DFT results

r2SCAN meta-GGA predicts that a two-dimensional crystal of ZrPtS2Te2 (remark: doubtful) has a work function of 4.57 eV.

GGA-PBE predicts that a two-dimensional crystal of PbNb2S6 has a work function of 5.90 eV.

PBE+D3(BJ)+U gives a two-dimensional crystal of CuSnO2 (+1% uniaxial strain along a shortest lattice vector) a work function of 5.33 eV.

r2SCAN meta-GGA predicts that a two-dimensional crystal of TaTe2 (+4.5% biaxial strain in its plane) has a work function of 5.17 eV.

r2SCAN meta-GGA predicts that a two-dimensional crystal of NbCoTe2 (+1% biaxial strain in its plane) has a work function of 4.63 eV.

GGA-PBE gives a two-dimensional crystal of MoReS4 (-1.5% biaxial strain in its plane) a work function of 4.47 eV.

GGA-PBE gives a two-dimensional crystal of VWS2Se2 a work function of 5.50 eV.

revPBE gives a two-dimensional crystal of NbWS2Se2 (+4.5% biaxial strain in its plane) (remark: doubtful) a work function of 5.70 eV.